Crystal	Space group	Theory	Remark	ΔE_f [eV atom⁻¹]
strontium vanadium zinc fluoride (SrVZnF6)	P312, trigonal	DFT-LDA	-	-3.0
ordered KNa0.5Li0.5ZnTe2	C222, orthorhombic	r2SCAN+D3(BJ)-ATM	-	-0.9
Al2PSb	R-3m	r2SCAN meta-GGA	doubtful: it includes the strain energy of another functional's geometry	-0.1
ordered Rb0.5Cs0.5TlBr0.5Cl1.5	Pm, monoclinic	DFT (PBEsol)	-	-1.5